Simulation summary

(010) BiInO4 surface [P2/c, No. 13], terminated by 2 O, with In beneath, from the bulk band edges / DFT-HSE06 / ionization energy 8.55 eV
(110) m-Ni4B3 surface, Ni-terminated, with NiB beneath / DFT-r2SCAN / electron work function 4.99 eV
Y4Zr3O12 [P-1], (01-2) surface, ending in 3 O over O / DFT-r2SCAN / filled surface-state position with respect to the VB maximum 0.45 eV / scalar surface stress ½ Tr f (positive if tensile) 1.9 N/m
hexagonal lanthanum sesquioxide [P-3m1, No. 164], Cl_O, site 1a at 0 0 0, in the growth that favours it most / r2SCAN with HSE06 band edges (remark: further charges may be stable) / formation energy (EF = Eg/2) -0.48 eV